Calculated properties

compound & symmetry & system & functional & remark & result \\
\hline
Cu & Fm-3m & solute Sn on the (111) surface, unreconstructed, with the B step (close-packed, with a triangular microfacet), on the vicinal (332) surface with terraces 11.7 Å wide, one Sn per 7.6 Å of step, with Sn in place of a top-layer Cu atom at the step's foot & GGA-PBEsol & converged only to about 0.04 eV & WF shift vs. the pristine surface 0.08 eV \\
amorphous In-Zn oxide (In:Zn = 1:3) & - & Zn atom (bonded to 4 O; 2.33 Å from the defect) at interstitial H (charge +1; as a hydroxyl; nearest metals Zn at 2.3 Å, In at 2.7 Å, Zn at 2.7 Å, Zn at 2.8 Å and In at 2.8 Å) & r²SCAN & such values missed their lab check; a learned potential made the glass & ⁶⁷Zn quadrupole coupling constant (C_Q) 27.4 MHz; EFG asymmetry parameter η 0.41 \\
diamond cubic Si & No. 227 & defect pair of substitutional C and the Co interstitial, charge 0, spin 1/2, about C2v symmetry, nucleus: Si with 4 Si at 2.36 to 2.44 Å, 4.7 Å from the atom with the most spin, mean of 2 alike & DD-PBE0 on HSE06 geometries & the isotropic part lacks core polarization & isotropic hyperfine constant a(²⁹Si) 5.95 MHz; anisotropic ²⁹Si hyperfine constant b (A∥ = a + 2b) -0.07 MHz \\
monoclinic HfO$_{2}$ & - & Ti interstitial, charge -1, spin 1/2, about C1 symmetry, nucleus: Hf with 7 O at 2.03 to 2.25 Å, 5.15 Å from the atom with the most spin & r2SCAN on HSE06 geometries & hardly checked against measurements for such a metal; the orbital term is left out, and may be large; the isotropic part lacks core polarization & ¹⁷⁷Hf isotropic hyperfine parameter a$_{iso}$ 14.4 MHz; ¹⁷⁷Hf anisotropic hyperfine parameter b (A∥ = a + 2b) 0.39 MHz \\
polar orthorhombic (Pca21) Hf0.5Zr0.5O2 with Ca on 3.12% of the cation sites and compensating vacancies on 1.56% of the O sites & - & (001) film at +2% biaxial strain, one quasi-random Zr16Hf15CaO63 cell, uniform polarization reversal with oxygen crossing the cation planes, through Pbcm & r2SCAN+rVV10 & - & average relative displacement of anions and cations on polarization reversal 0.728 Å; effective charge per anion over the polarisation reversal path -2.07 e \\
gaseous InCl3(CO) & - & name: carbonyltrichloroindium & CCSD(T)//ωB97X-D3(BJ) & not checked against measurements; the ion is at best metastable & adiabatic EA 1.90 eV; vertical detachment energy of the anion 2.95 eV \\
Sr-doped rock-salt MgO (1 Sr replacing Mg in 16 formula units) & - & at zero stress & r2SCAN+rVV10 & not checked against measurements & energy relative to 0.937 rock-salt MgO + 0.063 rock-salt SrO 164.7 meV per formula unit \\
Zr2Si & I4/mcm & - & r2SCAN+SOC & not checked against measurements & EPC constant λ 0.218; a-axis transport EPC constant 0.220; transport electron-phonon coupling strength λ$_{tr}$ for current along c 0.249; logarithmic average phonon frequency ω$_{log}$ 21.5 meV \\
amorphous SiO$_{2}$ with a surface OH density of 4.1 nm⁻² & - & etch step (*O)2SiF2 + HBr(g) → (*O)SiBrF2 + *OH (HBr breaking the Si-O back bond; once the site has reacted with 1 HF), fourfold-coordinated Si, initially 1.57/1.58 Å from its F neighbors and 1.60/1.61 Å from its O neighbors, 1.61 Å bond dissociates, 1.45 nm² simulation cell & rev-vdW-DF2//r2SCAN+rVV10 & not checked against measurements; one patch of a glass that a learned potential made; one site of one small amorphous model; the surface is metastable, as it has a lower form & initial-state adsorption energy E$_{ad}$ (negative for binding) -0.40 eV; ΔE$_{rxn}$ from isolated reactants to product 0.01 eV; relative energy of the product at the best site found (separated reactants as zero) -0.07 eV \\
N vacancy at the 180° domain wall on (21$\bar{3}$0) in wurtzite AlN & - & stepped IDB* (a kink each 2½ cells), propagating through movement of those kinks, net defect charge +3, one defect in each 123 Å² of wall & HSE06 on r2SCAN+rVV10 geometries & not checked against measurements; uncorrected for its images' field, which can attract the wall & energy of attraction between the defect and the domain wall (negative if they repel) 0.501 eV; absolute value of the defect energy difference between the two domains 0.000 eV \\
the reaction CO* → C* + O* on Mo/N-terminated β-Mo2N(001) & - & - & rev-vdW-DF2 & - & C-O bond length in the transition state (breaking bond) 1.83 Å; transition-state imaginary-mode wavenumber with immobile slab atoms, sign dropped 535 cm⁻¹; net charge on the adsorbate at the saddle point (Bader partitioning) -1.63 e; E$_{ZPE}$(TS) − E$_{ZPE}$(IS) -0.04 eV \\
rhodium cluster (n = 6) on a bare NiAl(110) substrate & - & lowest-energy isomer identified, without surface reaction & RPBE & the same calculation in r2SCAN+rVV10 missed its lab check; a larger cell may hold a lower, longer shape & −E$_{form}$ per atom of the adsorbed cluster, relative to isolated adatoms (positive = stable) 0.38 eV; E$_{detach}$ (one atom to an isolated adatom) 0.70 eV; formation energy per atom relative to the bulk metal 0.50 eV; mean adsorption energy per atom relative to free atoms (positive = exothermic) 4.48 eV; E$_{frag}$ (4 + 2 atoms, fragments adsorbed) 0.91 eV; E$_{frag}$ (3 + 3 atoms, fragments adsorbed) 0.73 eV \\
aqueous reaction in which the HO$_{2}$⁻ anion oxidizes the germanium–silicon bond of the SiGe model cluster Ge(OH)$_{3}$-SiH$_{3}$ & - & 3 additional explicit water molecules, 1 M etchant, stepwise oxidation & ωB97M-V/C-PCM//B3LYP-D4 & this method missed its lab check & Gibbs energy of the third intermediate relative to the separated reactants (with the bond broken and nothing in its place, 25 °C) -61.1 kJ/mol; ΔG(separated reactants → TS4) at 25 °C (H transfer with Si–O bond breaking) -51.7 kJ mol⁻¹; Gibbs energy of the fourth intermediate relative to the separated reactants (with the bond broken and nothing in its place, 25 °C) -94.2 kJ/mol; Gibbs energy of the fifth transition state relative to the separated reactants (Ge-O forms, O-O breaks and 2 H transfers, 25 °C) -9.3 kJ/mol; Gibbs energy ΔG of the post-reactive complex relative to the reactants at infinite separation (25 °C) -460.7 kJ mol⁻¹ \\
YIrSn & Pnma & r2SCAN structure, axes b < a < c & r²SCAN & - & v$_{F}$ (Fermi-surface average) 5.45 ×10⁵ m/s \\
zinc-blende Si$_{0.5}$Ge$_{0.5}$ & - & substitutional Fe impurity at the Si site, ordered compound, not a random alloy, M$_{tot}$(q = -1) = 5 μB, M$_{tot}$(q = -2) = 4 μB & HSE & - & ΔQ (-1/-2) 0.71 amu^½ Å; maximum atomic displacement between charge states -1 and -2 0.02 Å \\
NH$_{2}$ on Ru(0001) & - & - & rev-vdW-DF2 & this method missed its lab check & ΔE$_{f}$ [NH$_{3}$(g)/H$_{2}$(g) reference] -0.75 eV \\